DFT results

Crystal; Symmetry; Method; Result
C30H26N12S2; P-1; r2SCAN+rVV10; theoretical least direct gap 0.55 eV
PaPt2Al intermetallic; P63/mmc; r2SCAN meta-GGA; "mean Bader charge (Pa) 1.92 e; mean Bader charge (Pt) -1.88 e; mean Bader charge (Al) 1.83 e"
Ni4Cu3Ge (nickel copper germanide); Pmma; r2SCAN meta-GGA; "electrons per atom (filled shells, Ni 3d) 9.0; band centre from the Fermi level (filled shells, Ni 3d) -1.71 eV; electrons per atom (filled shells, Cu 3d) 9.7; band centre from the Fermi level (filled shells, Cu 3d) -2.99 eV; electrons per atom (filled shells, Ge 4s) 1.5; band centre from the Fermi level (filled shells, Ge 4s) -9.88 eV"
TaRhPt3 intermetallic; C2/c; r2SCAN meta-GGA; volume 15 Å³ per atom
ordered Cs0.5Rb0.5CaSb; P4mm; r2SCAN+rVV10 shifted to the HSE06 gap; "refractive index at 589 nm (across c) 2.81; refractive index at 589 nm (along c) 2.83"
RbKTeF6; P3; r2SCAN meta-GGA; "energy above hull 11 meV/atom; cohesive energy 3.66 eV/atom; density 4.02 g/cm³; formation energy with spin-orbit coupling -2.635 eV/atom"
ordered Cs0.25K0.5Li0.25Cl; Cmcm; r2SCAN+rVV10; "mean Bader charge (Cs) 0.87 e; mean Bader charge (K) 0.84 e; mean Bader charge (Li) 0.90 e; mean Bader charge (Cl) -0.86 e"
Mo2Pd3 intermetallic; I4/mmm; r2SCAN meta-GGA; net magnetic moment 0.0 μB per atom
Ni3S; C2; r2SCAN meta-GGA; volume 12 Å³ per atom
Nd3Ag4Sn4 intermetallic; Immm; r2SCAN meta-GGA; "mean Bader basin volume (Nd) 22.1 Å³; mean Bader basin volume (Ag) 21.9 Å³; mean Bader basin volume (Sn) 28.4 Å³"
C20H19Br; Pc; r2SCAN with spin–orbit coupling; "valence spin splitting 5 meV; conduction spin splitting 0.00 meV"
CeGdCu2O2S2; P4mm; HSE06 hybrid DFT; theoretical least direct gap 2.70 eV